| Crystal | Case | Theory | Remark | Result |
|---|---|---|---|---|
| Ga dangling bond (backed by two As and one O) with added OH near the interface of Al2O3 on Ga-terminated GaAs(001) | depth 0.5 Å in GaAs from interface 2, between its lower cation-terminated (001) face and Al$_{2}$O$_{3}$ | HSE06 hybrid DFT | one site in one model; the site was built around H, so may be tight; a lower structure may be missing; not checked against measurements | passivation reaction energy (negative if exothermic) exchanging atoms with O2 molecules and H2 molecules (Fermi level at mid-gap of GaAs) -3.54 eV; passivation reaction energy (negative if exothermic) from H2O, releasing 1/2 H2 (Fermi level at mid-gap of GaAs) -0.93 eV |
| N vacancy with added OH near the interface of Si3N4 on the polar faces of GaN | 1.4 Å from the Si$_{3}$N$_{4}$/Ga-face GaN(0001) interface (interface 1), on the GaN side | HISS | one site in one model; the passivant doesn't stay bonded at the defect; includes a wider rearrangement of the stack; not checked against measurements | passivation reaction energy (negative if exothermic) exchanging atoms with O2 molecules and H2 molecules (Fermi level at mid-gap of GaN) -4.52 eV; passivation reaction energy (negative if exothermic) from H2O, releasing 1/2 H2 (Fermi level at mid-gap of GaN) -1.76 eV |